crystal & system & method & remark & result \\
\hline
clean (110) surface of GaAs & surface Ga atom (bonded to 3 As, and to C of the adsorbate; 0.3 Å below the adsorbate-free surface's top heavy atom) beside intact adsorbed Pt(MeCp)Me3, coverage 0.74 per nm² & r2SCAN ΔSCF on r2SCAN+rVV10 geometries & its lab check passed, but had no case like this; partly dissociated, with a bond stretched by over 18%; its calibration, in a metal, may not carry over & core-level Ga 2p3/2 binding energy (from the vacuum level of the adsorbate-free surface, calibrated to one measured line) 1121.54 eV \\
clean (10-10) surface of GaN & surface Ga atom (bonded to 3 N, and to Cl of the adsorbate; level with the adsorbate-free surface's top heavy atom; one of 2 alike) beside intact adsorbed TiCl4, coverage 1.01 per nm² & r2SCAN ΔSCF on r2SCAN+rVV10 geometries & its lab check passed, but had no case like this; partly dissociated, with a bond stretched by over 18%; its calibration, in a metal, may not carry over & core-level Ga 2p3/2 binding energy (from the vacuum level of the adsorbate-free surface, calibrated to one measured line) 1121.89 eV \\
beta-Ga2O3 (010) (clean surface) & surface Ga atom (bonded to 3 O, and to C of the adsorbate; 0.1 Å above the adsorbate-free surface's top heavy atom) beside reacted ZnEt2 (split into C2H5Zn (on Ga and O) and C2H5 (on Ga)), coverage 0.73 per nm² & r2SCAN ΔSCF on r2SCAN+rVV10 geometries & its lab check passed, but had no case like this; the surface is metastable, as it has a lower form; its calibration, in a metal, may not carry over; other products may be lower & core-level Ga 2p3/2 binding energy (from the vacuum level of the adsorbate-free surface, calibrated to one measured line) 1122.66 eV \\
clean (10-10) surface of AlN & Ga atom (bonded to 3 C, and to N of the surface) of intact adsorbed GaEt3, coverage 1.08 per nm² & r2SCAN ΔSCF on r2SCAN+rVV10 geometries & its lab check passed, but had no case like this; its calibration, in a metal, may not carry over; at best metastable, as a reacted form is lower & core-level Ga 2p3/2 binding energy (from the vacuum level of the adsorbate-free surface, calibrated to one measured line) 1121.81 eV \\
clean Al(111) & Ga atom (in C2H6Ga; bonded to 2 C, and to 3 Al of the surface) of the adsorbed product of the step GaMe3 → GaMe2* + Me*, coverage 0.91 per nm² & PBEsol ΔSCF on r2SCAN+rVV10 geometries & its lab check passed, but had no case like this; its calibration, in a metal, may not carry over; the product may have lower forms & core-level Ga 2p3/2 binding energy (from the Fermi level, calibrated to one measured line) 1116.24 eV \\
clean (111) surface of Cu2O & Ga atom (in C2H6Ga; bonded to 2 C, and to 2 O of the surface) of reacted GaMe3 (split into C2H6Ga (on O) and CH3O (with O from the slab, with no bond to the surface)), coverage 0.81 per nm² & PBEsol ΔSCF on r2SCAN+rVV10 geometries & its lab check passed, but had no case like this; another termination may be more stable; the surface is metastable, as it has a lower form; includes a rearrangement of the slab; its calibration, in a metal, may not carry over; other products may be lower & core-level Ga 2p3/2 binding energy (from the vacuum level of the adsorbate-free surface, calibrated to one measured line) 1121.86 eV \\
low-cristobalite SiO2 (101) facet terminated by single silanols at 4.9/nm² & Ga atom (bonded to 3 I, and to O of the surface) of intact adsorbed GaI3, coverage 0.61 per nm² & HSE06 ΔSCF on r2SCAN+rVV10 geometries & its lab check passed, but had no case like this; its calibration, in a metal, may not carry over & core-level Ga 2p3/2 binding energy (from the vacuum level of the adsorbate-free surface, calibrated to one measured line) 1124.27 eV \\